Calculated properties

compound	case	functional	remark	result
gas-phase reaction Sn(dmae)2 → Sn(dmae) + dmae	dmae: 2-dimethylaminoethoxo	a collision-limit estimate on ωB97M(2)//PBE0-D3(BJ)	not checked against measurements	log10 of an upper bound on the high-pressure rate constant in s⁻¹ at 200 °C -22.9; log10 of an upper bound on the high-pressure rate constant in s⁻¹ at 300 °C -15.1; log10 of an upper bound on the high-pressure rate constant in s⁻¹ at 400 °C -9.7
amorphous In-Ga-Zn oxide (In:Ga:Zn = 2:1:1)	O atom (bonded to 2 In and 2 Zn; 3.27 Å from the defect) at an O vacancy holding one H (charge -1; as H on metal; the missing O was bonded to 3 In and 1 Zn; nearest metals Zn at 1.9 Å, In at 2.2 Å, In at 2.2 Å, In at 2.8 Å and Zn at 3.5 Å)	LAK on r2SCAN geometries	such values missed their lab check; a learned potential made the glass; it may ionize in a larger cell; metals trap two of the electrons, and in HSE06 such forms are almost never as stable as charge +1	¹⁷O QCC (C_Q) -2.03 MHz
hydroxylated α-cristobalite SiO2(101) (single silanols, 4.9 OH/nm²)	Hf atom (in H3HfO3; bonded to 3 O, and to 2 O of the surface) of the adsorbed product of the step O-HfCl(OH)2* + H2O → O-Hf(OH)3* + HCl (earlier: HfCl4 binds at O-H and loses Cl as HCl, then H2O replaces the grafted group's Cl with OH, releasing HCl (twice)), coverage 0.61 × 10¹⁴ cm⁻²	r2SCAN ΔSCF on r2SCAN+rVV10 geometries	its lab check passed, but had no case like this; its calibration, in a metal, may not carry over; the product may have lower forms; less sure for a transition metal in a compound	Hf 4f7/2 XPS binding energy referred to the vacuum level of the surface before adsorption and calibrated to a single measured peak 22.87 eV
Ru(0001) surface with a 1/4 ML p(2×2) oxygen adlayer in hcp hollow sites	surface Ru atom (bonded to O and 9 Ru, and to In of the adsorbate; 1.2 Å below the adsorbate-free surface's top heavy atom; one of 3 alike) beside reacted InCl3 (split into In (on Ru) and 3 × Cl (on Ru)), coverage 0.99 × 10¹⁴ cm⁻²	r2SCAN+rVV10	other products may be lower	internuclear distance of the ruthenium-oxygen bond 2.00 Å; smallest bonded Ru–Ru distance 2.55 Å; longest Ru-Ru bond distance 2.86 Å; ruthenium–indium bond distance to the adsorbate 3.15 Å